Relaxed structures from a DFT study of Mn on Ga's site at the coherent twin boundary on (111) in GaP (F-43m); a rotation twin

They can include metastable forms, forms that only their symmetry keeps from distorting, and reference structures, such as a clean host or a free molecule. Many lattices were held, and may come from another functional. Learned potentials proposed many of the starting structures, and made any amorphous part.

A periodic cell with the fault and a point defect at one site (143 Ga, 1 Mn and 144 P atoms, charge -1, net moment 5 μB), relaxed in r2SCAN:
288
Lattice="11.5961 -6.695 0 0 13.3901 0 0 0 37.8991" pbc="T T T"
Ga 0.002 0 0.003
Ga 3.865 0 0.003
Ga 1.933 3.346 0.004
P 9.654 -3.342 2.34
P 5.808 3.353 2.339
P 1.933 10.032 2.339
P 5.794 -3.345 2.355
P 0.006 0.004 2.36
P 3.86 0.004 2.361
P 7.727 0.003 2.355
P 1.933 3.341 2.361
P 9.669 3.35 2.355
P 0 6.69 2.355
P 3.866 6.69 2.355
P 7.736 6.698 2.355
Ga 7.729 -4.458 3.145
Ga 9.658 -1.116 3.145
Ga 7.734 2.237 3.145
Ga 5.804 5.579 3.145
Ga 0.004 8.923 3.145
Ga 3.862 8.922 3.145
Ga 11.58 -4.453 3.162
Ga 5.791 -1.111 3.151
Ga 3.882 2.242 3.161
Ga 1.933 5.571 3.151
Ga 9.672 5.584 3.151
Ga 1.933 12.255 3.161
P 11.572 -4.449 5.498
P 5.788 -1.109 5.514
P 9.652 -1.107 5.509
P 3.891 2.247 5.498
P 7.745 2.238 5.509
P 11.594 2.217 5.509
P 1.933 5.568 5.514
P 5.81 5.589 5.509
P 9.674 5.585 5.514
P 3.867 8.913 5.509
P 7.717 8.933 5.509
P 1.933 12.244 5.497
Ga 9.667 -5.556 6.28
Ga 7.721 -2.225 6.29
Ga 11.579 -2.246 6.28
Mn 1.934 1.114 6.298
Ga 5.795 1.139 6.28
Ga 9.663 1.116 6.291
Ga 3.883 4.449 6.28
Ga 7.742 4.47 6.29
Ga 1.933 7.8 6.29
Ga 5.798 7.811 6.291
Ga 0.021 11.15 6.28
Ga 3.845 11.151 6.28
P 9.67 -5.579 8.658
P 3.862 -2.224 8.659
P 7.729 -2.23 8.662
P 1.932 1.117 8.697
P 5.791 1.115 8.658
P 9.662 1.117 8.662
P 0.004 4.459 8.658
P 3.86 4.459 8.658
P 7.731 4.465 8.662
P 1.932 7.811 8.662
P 5.798 7.811 8.662
P 0.002 11.166 8.658
Ga 5.79 -3.343 9.445
Ga 9.667 -3.349 9.446
Ga 7.723 0.005 9.446
Ga 5.794 3.346 9.445
Ga 9.671 3.352 9.446
Ga -0.001 6.688 9.445
Ga 3.865 6.688 9.446
Ga 7.738 6.7 9.446
Ga 1.932 10.048 9.446
Ga 0.018 0.012 9.465
Ga 3.846 0.012 9.465
Ga 1.932 3.327 9.465
P 5.797 -3.347 11.834
P 9.664 -3.347 11.835
P 7.73 0.001 11.834
P 11.595 0.001 11.834
P 5.796 3.348 11.835
P 9.663 3.348 11.834
P 3.865 6.696 11.834
P 7.73 6.696 11.834
P 1.932 10.045 11.835
P 3.872 -0.003 11.852
P 1.932 3.357 11.851
P 11.588 6.692 11.852
Ga 9.66 -5.578 12.627
Ga 3.866 -2.233 12.627
Ga 7.731 -2.231 12.618
Ga 11.594 -2.229 12.627
Ga 1.932 1.117 12.619
Ga 5.799 1.117 12.627
Ga 9.662 1.117 12.619
Ga 3.865 4.466 12.627
Ga 7.729 4.464 12.618
Ga 11.594 4.463 12.627
Ga 1.932 7.813 12.618
Ga 5.797 7.811 12.618
P 9.66 -5.577 14.997
P 7.729 -2.231 14.992
P 11.593 -2.23 14.998
P 1.932 1.117 14.994
P 5.8 1.118 14.997
P 9.663 1.117 14.992
P 3.867 4.465 14.998
P 7.731 4.465 14.991
P 1.932 7.811 14.991
P 5.797 7.812 14.992
P -0.001 11.156 14.997
P 3.864 11.156 14.998
Ga 7.728 -4.462 15.779
Ga 1.932 -1.115 15.778
Ga 5.797 -1.115 15.778
Ga 9.66 -1.114 15.779
Ga 0 2.232 15.779
Ga 3.864 2.232 15.778
Ga 7.732 2.234 15.779
Ga 1.932 5.58 15.778
Ga 5.799 5.581 15.779
Ga 9.663 5.58 15.778
Ga -0.001 8.926 15.779
Ga 3.864 8.925 15.779
P 5.797 -1.116 18.15
P 1.932 5.579 18.15
P 9.663 5.579 18.15
P 7.729 -4.463 18.15
P 1.932 -1.116 18.15
P 9.662 -1.115 18.15
P -0.001 2.232 18.15
P 3.865 2.232 18.15
P 7.731 2.232 18.15
P 5.799 5.58 18.15
P -0.001 8.925 18.15
P 3.865 8.925 18.15
Ga 5.797 -3.347 18.937
Ga 9.662 -3.347 18.935
Ga -0.001 0 18.936
Ga 3.865 0 18.935
Ga 7.729 0 18.936
Ga 1.932 3.347 18.936
Ga 5.798 3.348 18.936
Ga 9.664 3.348 18.936
Ga -0.001 6.694 18.937
Ga 3.865 6.694 18.936
Ga 7.731 6.696 18.936
Ga 1.932 10.042 18.935
P 5.797 -3.348 21.306
P 9.663 -3.348 21.305
P 0 0 21.306
P 3.865 0 21.305
P 7.73 0 21.306
P 1.932 3.347 21.305
P 5.798 3.347 21.306
P 9.663 3.347 21.306
P 0 6.694 21.306
P 3.865 6.694 21.306
P 7.731 6.695 21.306
P 1.932 10.042 21.305
Ga 9.663 -5.579 22.094
Ga 3.864 -2.232 22.093
Ga 7.73 -2.232 22.093
Ga 1.932 1.115 22.093
Ga 5.797 1.115 22.093
Ga 9.663 1.116 22.094
Ga -0.001 4.462 22.094
Ga 3.865 4.463 22.094
Ga 7.731 4.463 22.093
Ga 1.932 7.81 22.093
Ga 5.798 7.81 22.094
Ga 0 11.158 22.093
P 9.663 -5.58 24.461
P 3.865 -2.233 24.461
P 7.731 -2.233 24.461
P 1.933 1.115 24.461
P 5.798 1.115 24.461
P 9.663 1.115 24.461
P 0 4.462 24.461
P 3.865 4.462 24.461
P 7.731 4.462 24.461
P 1.933 7.81 24.461
P 5.798 7.81 24.461
P 0 11.157 24.461
Ga 7.731 -4.464 25.25
Ga 1.933 -1.117 25.25
Ga 5.798 -1.117 25.251
Ga 9.663 -1.117 25.251
Ga 0 2.231 25.25
Ga 3.865 2.23 25.25
Ga 7.731 2.231 25.25
Ga 1.933 5.578 25.251
Ga 5.798 5.578 25.251
Ga 9.663 5.578 25.251
Ga 0 8.926 25.251
Ga 3.865 8.926 25.25
P 5.798 -1.117 27.615
P 9.664 -1.118 27.615
P 0 2.23 27.615
P 3.866 2.23 27.615
P 7.731 2.23 27.615
P 1.933 5.578 27.615
P 5.798 5.578 27.615
P 9.664 5.578 27.615
P 0 8.925 27.615
P 3.865 8.925 27.615
P 7.731 8.925 27.615
P 1.933 12.272 27.615
Ga 9.663 -3.349 28.412
Ga 0 -0.001 28.412
Ga 3.865 -0.001 28.411
Ga 7.731 -0.002 28.411
Ga 1.933 3.345 28.411
Ga 5.798 3.346 28.413
Ga 9.663 3.346 28.411
Ga 0 6.694 28.412
Ga 3.865 6.693 28.411
Ga 7.731 6.694 28.411
Ga 1.933 10.041 28.412
Ga 5.798 10.041 28.412
P 9.664 -3.349 30.788
P 0.001 -0.001 30.786
P 3.865 -0.001 30.786
P 7.731 -0.001 30.787
P 1.933 3.345 30.786
P 5.799 3.346 30.788
P 9.664 3.346 30.787
P 0.001 6.693 30.787
P 3.866 6.693 30.787
P 7.731 6.693 30.787
P 1.933 10.041 30.788
P 5.799 10.041 30.787
Ga 1.934 -1.117 31.583
Ga 5.798 -1.117 31.58
Ga 9.664 -1.117 31.583
Ga 0.001 2.23 31.583
Ga 3.866 2.23 31.583
Ga 7.732 2.23 31.583
Ga 1.934 5.577 31.58
Ga 5.799 5.578 31.583
Ga 9.665 5.578 31.58
Ga 0.001 8.925 31.583
Ga 3.866 8.925 31.583
Ga 7.731 8.925 31.583
P 7.731 -4.465 33.943
P 1.933 -1.117 33.943
P 5.797 -1.116 33.94
P 9.664 -1.117 33.943
P 0.001 2.23 33.943
P 3.865 2.23 33.943
P 7.731 2.231 33.943
P 1.933 5.575 33.94
P 5.799 5.578 33.943
P 9.666 5.579 33.94
P 0.001 8.925 33.943
P 3.866 8.925 33.943
Ga 9.664 -5.58 34.737
Ga 3.866 -2.232 34.737
Ga 7.729 -2.231 34.734
Ga 1.934 1.115 34.741
Ga 5.798 1.114 34.737
Ga 9.664 1.115 34.738
Ga 0.001 4.462 34.737
Ga 3.866 4.462 34.737
Ga 7.735 4.464 34.734
Ga 1.934 7.806 34.734
Ga 5.799 7.809 34.739
Ga 0.001 11.157 34.737
P 9.666 -5.578 37.097
P 3.864 -2.231 37.097
P 7.725 -2.228 37.093
P 1.933 1.116 37.101
P 5.796 1.117 37.097
P 9.664 1.116 37.1
P 0.001 4.461 37.097
P 3.866 4.461 37.097
P 7.738 4.467 37.093
P 1.933 7.803 37.092
P 5.799 7.81 37.1
P 0.003 11.159 37.097
Ga 5.795 -3.347 37.893
Ga 9.657 -3.343 37.885
Ga 7.728 0.002 37.893
Ga 9.668 3.349 37.893
Ga 5.807 3.352 37.885
Ga 0 6.691 37.893
Ga 3.867 6.691 37.893
Ga 7.735 6.697 37.893
Ga 1.934 10.033 37.885

A periodic cell with the fault and a point defect at one site (143 Ga, 1 Mn and 144 P atoms, charge -1, net moment 5 μB), relaxed in r2SCAN:
288
Lattice="11.5961 -6.695 0 0 13.3901 0 0 0 37.8991" pbc="T T T"
P 5.799 -3.348 2.354
P 9.665 -3.349 2.354
P 0.001 -0.002 2.356
P 3.866 -0.001 2.355
P 7.732 -0.002 2.355
P 1.934 3.346 2.355
P 5.799 3.346 2.356
P 9.664 3.346 2.354
P 0.001 6.693 2.354
P 3.866 6.694 2.355
P 7.731 6.693 2.354
P 1.934 10.042 2.354
Ga 7.732 -4.465 3.145
Ga 1.934 -1.117 3.149
Ga 5.799 -1.117 3.149
Ga 9.665 -1.118 3.148
Ga 0.001 2.23 3.149
Ga 3.866 2.23 3.15
Ga 7.732 2.23 3.149
Ga 1.934 5.577 3.149
Ga 5.799 5.578 3.149
Ga 9.664 5.577 3.148
Ga 0.001 8.925 3.145
Ga 3.866 8.925 3.148
P 1.934 -1.117 5.511
P 5.799 -1.117 5.511
P 9.665 -1.118 5.51
P 0.002 2.229 5.511
P 3.867 2.23 5.512
P 7.732 2.23 5.511
P 1.934 5.577 5.511
P 5.799 5.577 5.511
P 9.664 5.577 5.51
P 0.001 8.925 5.505
P 3.867 8.926 5.51
P 7.732 8.925 5.505
Ga 3.867 -2.233 6.306
Ga 7.733 -2.235 6.302
Ga 1.935 1.114 6.308
Ga 5.799 1.114 6.308
Ga 9.666 1.115 6.302
Ga 0.002 4.461 6.306
Ga 3.867 4.461 6.309
Ga 7.732 4.461 6.306
Ga 1.933 7.81 6.302
Ga 5.801 7.809 6.302
Ga 9.663 7.81 6.302
Ga 0.001 11.155 6.302
P 3.867 -2.233 8.665
P 7.734 -2.238 8.66
P 1.933 1.113 8.667
P 5.8 1.112 8.667
P 9.669 1.113 8.66
P 0.003 4.46 8.665
P 3.867 4.461 8.668
P 7.731 4.46 8.665
P 1.932 7.811 8.66
P 5.802 7.811 8.66
P 9.661 7.809 8.66
P 0 11.152 8.66
Ga 9.667 -3.351 9.465
Ga 5.8 -3.348 9.465
Ga 3.867 -0.002 9.474
Ga 7.739 -0.006 9.456
Ga 1.935 3.344 9.474
Ga 5.799 3.344 9.474
Ga 9.664 3.343 9.465
Ga 0.004 6.692 9.465
Ga 3.867 6.699 9.457
Ga 7.731 6.691 9.465
Ga 11.591 6.689 9.457
Ga 1.934 10.041 9.465
P 9.668 -3.353 11.837
P 5.8 -3.344 11.838
P 3.866 0.005 11.843
P 7.743 -0.008 11.821
P 1.94 3.342 11.843
P 5.793 3.342 11.843
P 9.661 3.342 11.837
P 0.006 6.691 11.837
P 3.867 6.705 11.822
P 7.727 6.692 11.837
P 11.587 6.687 11.822
P 1.933 10.046 11.837
Ga 3.866 -2.224 12.635
Ga 7.738 -2.233 12.63
Ga 1.916 1.104 12.645
Ga 5.817 1.104 12.644
Ga 9.667 1.109 12.63
Ga 0.009 4.457 12.635
Ga 3.866 4.482 12.646
Ga 7.724 4.457 12.635
Ga 11.591 4.462 12.63
Ga 1.937 7.814 12.63
Ga 5.796 7.814 12.63
Ga 9.662 7.804 12.63
P 3.866 -2.221 14.997
P 7.743 -2.243 14.993
P 1.908 1.1 14.981
P 5.827 1.099 14.98
P 9.679 1.109 14.993
P 0.011 4.456 14.997
P 3.866 4.487 14.982
P 7.721 4.456 14.997
P 11.585 4.453 14.993
P 1.931 7.824 14.993
P 5.801 7.825 14.993
P 9.65 7.804 14.993
Ga 7.731 -4.465 15.775
Ga 1.915 -1.103 15.762
Ga 5.817 -1.103 15.762
Ga 9.674 -1.123 15.772
Ga 0.004 2.208 15.762
Mn 3.869 2.224 15.779
Ga 7.73 2.208 15.763
Ga 1.955 5.585 15.762
Ga 5.777 5.586 15.762
Ga 9.653 5.572 15.772
Ga 0.001 8.926 15.775
Ga 3.866 8.938 15.772
P 7.731 -4.463 18.147
P 1.938 -1.11 18.141
P 5.793 -1.111 18.141
P 9.664 -1.116 18.145
P 0.006 2.234 18.141
P 7.724 2.234 18.142
P 1.935 5.573 18.141
P 5.796 5.573 18.141
P 9.662 5.579 18.145
P 0.001 8.927 18.147
P 3.865 8.929 18.145
P 3.866 2.232 18.18
Ga 9.67 -3.351 18.925
Ga 5.798 -3.339 18.925
Ga 0.003 0.003 18.922
Ga 3.865 0.023 18.943
Ga 7.726 0.003 18.923
Ga 1.951 3.337 18.942
Ga 5.779 3.337 18.943
Ga 9.656 3.344 18.925
Ga 0.007 6.691 18.924
Ga 3.865 6.692 18.922
Ga 7.724 6.691 18.925
Ga 1.933 10.052 18.925
P 5.796 -3.347 21.301
P 9.662 -3.345 21.301
P 0 0.002 21.299
P 3.865 -0.009 21.317
P 7.729 0.002 21.299
P 11.594 0.001 21.301
P 1.923 3.354 21.317
P 5.806 3.355 21.317
P 9.663 3.35 21.301
P 3.864 6.695 21.299
P 7.731 6.696 21.301
P 1.933 10.043 21.301
Ga 9.663 -5.577 22.083
Ga 7.729 -2.229 22.083
Ga 11.591 -2.228 22.095
Ga 1.934 1.118 22.088
Ga 5.795 1.118 22.087
Ga 9.661 1.118 22.083
Ga 3.864 4.463 22.087
Ga 7.734 4.467 22.095
Ga 1.932 7.811 22.083
Ga 5.797 7.811 22.083
Ga 0 11.161 22.083
Ga 3.864 11.155 22.095
P 9.662 -5.577 24.458
P 7.729 -2.229 24.458
P 11.591 -2.227 24.467
P 1.93 1.117 24.462
P 5.798 1.117 24.461
P 9.661 1.118 24.458
P 3.864 4.466 24.461
P 7.733 4.468 24.467
P 1.931 7.812 24.458
P 5.797 7.812 24.458
P -0.001 11.161 24.458
P 3.864 11.156 24.467
Ga 7.729 -4.461 25.242
Ga 11.594 -4.461 25.245
Ga 1.931 -1.114 25.245
Ga 5.796 -1.114 25.245
Ga 9.659 -1.112 25.247
Ga 3.863 2.234 25.244
Ga 7.73 2.234 25.245
Ga 11.594 2.234 25.242
Ga 1.931 5.581 25.245
Ga 5.797 5.582 25.245
Ga 9.665 5.583 25.247
Ga 3.864 8.925 25.247
P 7.729 -4.461 27.613
P 11.594 -4.461 27.616
P 1.931 -1.114 27.616
P 5.796 -1.114 27.616
P 9.66 -1.113 27.617
P 3.863 2.234 27.615
P 7.729 2.234 27.616
P 11.594 2.234 27.614
P 1.931 5.582 27.616
P 5.796 5.582 27.616
P 9.663 5.582 27.617
P 3.864 8.927 27.617
Ga 11.595 -6.692 28.409
Ga 5.796 -3.346 28.407
Ga 9.661 -3.345 28.407
Ga 3.863 0.002 28.406
Ga 7.728 0.003 28.408
Ga 11.594 0.002 28.407
Ga 1.931 3.35 28.406
Ga 5.796 3.35 28.407
Ga 9.662 3.35 28.406
Ga 3.863 6.696 28.408
Ga 7.729 6.697 28.406
Ga 1.931 10.044 28.406
P 5.797 -3.346 30.788
P 9.662 -3.346 30.788
P -0.001 0.002 30.79
P 3.864 0.001 30.788
P 7.729 0.002 30.789
P 11.595 0.002 30.788
P 1.931 3.349 30.788
P 5.797 3.349 30.788
P 9.662 3.349 30.788
P 3.864 6.696 30.789
P 7.729 6.697 30.788
P 1.931 10.044 30.788
Ga 7.73 -4.462 31.578
Ga 1.932 -1.115 31.578
Ga 5.797 -1.114 31.578
Ga 9.662 -1.115 31.578
Ga -0.001 2.234 31.578
Ga 3.864 2.233 31.578
Ga 7.73 2.233 31.578
Ga 1.931 5.58 31.578
Ga 5.797 5.581 31.578
Ga 9.662 5.581 31.578
Ga -0.001 8.928 31.578
Ga 3.864 8.928 31.578
P 7.73 -4.463 33.944
P 1.932 -1.115 33.944
P 5.797 -1.115 33.944
P 9.663 -1.115 33.944
P -0.001 2.232 33.944
P 3.865 2.232 33.944
P 7.73 2.232 33.944
P 1.932 5.58 33.944
P 5.797 5.58 33.944
P 9.663 5.58 33.944
P -0.001 8.927 33.944
P 3.865 8.927 33.944
Ga 9.663 -5.579 34.733
Ga 3.865 -2.231 34.733
Ga 7.731 -2.231 34.733
Ga 1.932 1.116 34.733
Ga 5.798 1.116 34.733
Ga 9.663 1.116 34.733
Ga 0 4.463 34.733
Ga 3.865 4.464 34.733
Ga 7.73 4.464 34.733
Ga 1.933 7.812 34.733
Ga 5.797 7.811 34.733
Ga -0.001 11.159 34.733
P 9.663 -5.58 37.099
P 3.865 -2.232 37.099
P 7.731 -2.232 37.099
P 1.933 1.115 37.099
P 5.798 1.115 37.099
P 9.663 1.115 37.099
P 0 4.463 37.099
P 3.865 4.463 37.099
P 7.731 4.463 37.099
P 1.933 7.81 37.099
P 5.798 7.81 37.099
P 0 11.158 37.099
Ga 5.798 -3.348 37.89
Ga 9.664 -3.348 37.89
Ga 0 -0.001 37.891
Ga 3.866 0 37.891
Ga 7.731 0 37.891
Ga 1.933 3.347 37.891
Ga 5.798 3.347 37.891
Ga 9.663 3.347 37.89
Ga 0.001 6.694 37.89
Ga 3.866 6.695 37.891
Ga 7.731 6.694 37.89
Ga 1.933 10.042 37.89

A periodic cell with the fault and a point defect at one site (143 Ga, 1 Mn and 144 P atoms, charge -1, net moment 5 μB), relaxed in r2SCAN:
288
Lattice="11.5961 -6.695 0 0 13.3901 0 0 0 37.8991" pbc="T T T"
P 9.669 -3.35 2.348
P 3.86 0 2.348
P 1.929 3.345 2.348
P 9.666 3.356 2.347
P 7.738 6.695 2.347
P 1.932 10.051 2.348
P 5.798 -3.345 2.351
P 0.001 0.003 2.39
P 7.731 0.002 2.353
P 5.8 3.35 2.351
P 0 6.697 2.351
P 3.866 6.697 2.353
Ga 7.736 -4.463 3.129
Ga 1.915 -1.103 3.149
Ga 5.792 -1.11 3.131
Ga 9.664 -1.121 3.131
Ga 0.001 2.214 3.15
Ga 3.862 2.232 3.129
Ga 7.739 2.238 3.131
Ga 1.933 5.574 3.131
Ga 5.806 5.585 3.131
Ga 9.683 5.592 3.149
Ga 0.001 8.934 3.129
Ga 3.859 8.933 3.131
P 7.733 -4.461 5.506
P 1.943 -1.118 5.524
P 5.799 -1.114 5.507
P 9.665 -1.112 5.507
P 0.001 2.245 5.524
P 3.865 2.234 5.506
P 7.73 2.235 5.507
P 1.932 5.584 5.507
P 5.798 5.581 5.507
P 9.655 5.577 5.523
P 0.001 8.932 5.506
P 3.867 8.93 5.507
Ga 9.666 -5.577 6.294
Ga 3.87 -2.23 6.301
Ga 7.733 -2.229 6.289
Ga 1.932 1.118 6.294
Ga 5.798 1.118 6.289
Ga 9.664 1.121 6.289
Ga 0.001 4.471 6.301
Ga 3.864 4.466 6.289
Ga 7.728 4.465 6.301
Ga 1.934 7.816 6.289
Ga 5.8 7.813 6.288
Ga 0.001 11.164 6.293
P 9.663 -5.575 8.667
P 3.87 -2.231 8.671
P 7.732 -2.228 8.663
P 1.935 1.12 8.667
P 5.798 1.119 8.663
P 9.664 1.12 8.663
P 0 4.472 8.671
P 3.865 4.467 8.663
P 7.727 4.464 8.671
P 1.933 7.815 8.663
P 5.799 7.814 8.662
P 0 11.161 8.666
Ga 5.802 -3.346 9.457
Ga 9.664 -3.343 9.455
Ga 0.001 0.004 9.454
Ga 3.867 0.003 9.455
Ga 7.731 0.004 9.453
Ga 5.795 3.349 9.458
Ga 1.933 3.352 9.455
Ga 9.663 3.351 9.455
Ga 0 6.702 9.457
Ga 3.866 6.699 9.453
Ga 7.731 6.698 9.455
Ga 1.934 10.046 9.455
P 5.8 -3.345 11.84
P 9.664 -3.344 11.839
P 0.001 0.004 11.838
P 3.866 0.003 11.839
P 7.731 0.003 11.837
P 1.933 3.351 11.839
P 5.797 3.35 11.84
P 9.664 3.351 11.839
P 0.001 6.7 11.84
P 3.866 6.698 11.837
P 7.731 6.698 11.839
P 1.934 10.046 11.839
Ga 9.664 -5.576 12.626
Ga 3.866 -2.229 12.626
Ga 7.732 -2.228 12.627
Ga 1.933 1.119 12.626
Ga 5.799 1.118 12.627
Ga 9.663 1.12 12.627
Ga 0 4.467 12.626
Ga 3.865 4.467 12.627
Ga 7.731 4.466 12.626
Ga 1.934 7.815 12.627
Ga 5.799 7.813 12.627
Ga 0 11.161 12.626
P 9.664 -5.577 14.994
P 3.866 -2.23 14.994
P 7.731 -2.229 14.995
P 1.933 1.118 14.994
P 5.799 1.118 14.995
P 9.664 1.118 14.995
P 0 4.466 14.994
P 3.866 4.466 14.995
P 7.731 4.465 14.994
P 1.933 7.813 14.995
P 5.798 7.813 14.995
P 0 11.161 14.994
Ga 7.731 -4.462 15.782
Ga 1.933 -1.114 15.781
Ga 5.798 -1.114 15.782
Ga 9.664 -1.114 15.782
Ga 0 2.234 15.781
Ga 3.865 2.234 15.782
Ga 7.731 2.234 15.782
Ga 1.933 5.581 15.782
Ga 5.798 5.581 15.782
Ga 9.663 5.581 15.781
Ga 0 8.929 15.781
Ga 3.865 8.929 15.782
P 7.731 -4.464 18.149
P 1.933 -1.116 18.149
P 5.798 -1.116 18.15
P 9.664 -1.116 18.15
P 0 2.231 18.149
P 3.866 2.231 18.149
P 7.731 2.231 18.15
P 1.933 5.579 18.15
P 5.798 5.579 18.15
P 9.664 5.579 18.149
P 0 8.926 18.149
P 3.865 8.926 18.15
Ga 5.798 -3.348 18.94
Ga 9.663 -3.348 18.939
Ga 0 0 18.94
Ga 3.865 0 18.939
Ga 7.731 -0.001 18.939
Ga 1.932 3.347 18.939
Ga 5.798 3.347 18.94
Ga 9.663 3.347 18.939
Ga 0 6.695 18.939
Ga 3.865 6.695 18.939
Ga 7.731 6.694 18.939
Ga 1.932 10.042 18.939
P 9.663 -3.35 21.305
P 3.865 -0.002 21.305
P 7.73 -0.002 21.305
P 1.932 3.345 21.305
P 5.798 3.345 21.305
P 9.663 3.345 21.305
P 0 6.693 21.305
P 3.865 6.693 21.305
P 7.731 6.693 21.305
P 1.932 10.04 21.305
P 5.798 10.04 21.305
P 0 13.388 21.305
Ga 7.731 -2.234 22.096
Ga 1.933 1.114 22.097
Ga 5.798 1.113 22.096
Ga 9.663 1.113 22.096
Ga 0 4.46 22.097
Ga 3.865 4.461 22.096
Ga 7.731 4.461 22.097
Ga 1.933 7.808 22.096
Ga 5.798 7.808 22.096
Ga 9.663 7.808 22.097
Ga 0 11.156 22.097
Ga 3.865 11.156 22.097
P 7.73 -2.235 24.46
P 1.932 1.113 24.46
P 5.797 1.113 24.46
P 9.663 1.112 24.46
P -0.001 4.46 24.46
P 3.865 4.46 24.46
P 7.73 4.46 24.46
P 1.932 7.807 24.46
P 5.797 7.808 24.46
P 9.663 7.808 24.461
P -0.001 11.155 24.46
P 3.865 11.155 24.46
Ga 5.797 -1.119 25.252
Ga 9.662 -1.12 25.252
Ga -0.001 2.228 25.254
Ga 3.865 2.228 25.254
Ga 7.731 2.228 25.252
Ga 1.933 5.575 25.252
Ga 5.797 5.576 25.253
Ga 9.663 5.576 25.254
Ga -0.001 8.923 25.254
Ga 3.864 8.923 25.252
Ga 7.73 8.923 25.254
Ga 1.932 12.271 25.254
P 7.731 -4.465 27.615
P 1.933 -1.117 27.615
P 5.798 -1.117 27.613
P 9.663 -1.119 27.613
P 0.001 2.229 27.615
P 3.867 2.23 27.615
P 7.733 2.229 27.613
P 1.935 5.577 27.613
P 5.799 5.578 27.613
P 9.664 5.578 27.615
P 0.001 8.924 27.615
P 3.864 8.924 27.613
Ga 9.665 -3.35 28.415
Ga 3.866 -0.002 28.415
Ga 7.731 -0.002 28.414
Ga 1.933 3.346 28.415
Ga 5.801 3.347 28.411
Ga 9.664 3.346 28.415
Ga 0.001 6.69 28.411
Ga 3.866 6.693 28.415
Ga 7.732 6.693 28.414
Ga 1.933 10.041 28.414
Ga 5.796 10.042 28.411
Ga 0 13.388 28.418
P 9.664 -3.352 30.786
P 3.864 -0.002 30.786
P 7.731 -0.003 30.787
P 1.933 3.343 30.786
P 5.804 3.348 30.782
P 9.665 3.346 30.786
P 0 6.686 30.781
P 3.865 6.692 30.787
P 7.732 6.693 30.786
P 1.931 10.041 30.786
P 5.792 10.043 30.781
P 0 13.387 30.79
Ga 5.796 -1.116 31.584
Ga 9.663 -1.122 31.583
Ga 0 2.228 31.593
Ga 3.872 2.233 31.576
Ga 7.734 2.23 31.584
Ga 1.934 5.573 31.583
Ga 5.801 5.579 31.584
Ga 9.664 5.577 31.593
Ga 0 8.916 31.575
Ga 3.862 8.925 31.584
Ga 7.724 8.928 31.575
Ga 1.932 12.272 31.593
P 5.794 -1.115 33.943
P 9.663 -1.122 33.943
P 0 2.223 33.949
P 3.874 2.236 33.928
P 7.735 2.232 33.943
P 1.933 5.573 33.943
P 5.802 5.58 33.943
P 9.67 5.581 33.949
P 0 8.914 33.928
P 3.861 8.927 33.943
P 7.722 8.93 33.928
P 1.927 12.276 33.949
Ga 7.726 -2.234 34.733
Ga 1.95 1.124 34.75
Ga 5.8 1.119 34.733
Ga 9.666 1.11 34.733
Ga 0 4.453 34.738
Ga 3.871 4.462 34.733
Ga 7.739 4.467 34.738
Ga 1.93 7.805 34.733
Ga 5.796 7.814 34.733
Ga 9.647 7.819 34.75
Ga 0 11.137 34.75
Ga 3.857 11.161 34.739
P 9.639 -5.564 37.086
P 3.855 -2.225 37.101
P 7.719 -2.223 37.097
P 1.958 1.131 37.086
P 5.812 1.122 37.097
P 9.661 1.101 37.097
P 0 4.451 37.101
P 3.878 4.473 37.097
P 7.742 4.47 37.101
P 1.935 7.796 37.097
P 5.784 7.816 37.097
P 0 11.131 37.086
Ga 9.646 -3.361 37.868
Ga 5.787 -3.341 37.877
Mn 0 0.002 37.887
Ga 3.862 0.023 37.868
Ga 7.731 0 37.879
Ga 1.951 3.334 37.868
Ga 9.686 3.34 37.867
Ga 5.81 3.354 37.877
Ga 0 6.683 37.877
Ga 3.866 6.695 37.879
Ga 7.735 6.718 37.867
Ga 1.911 10.035 37.867
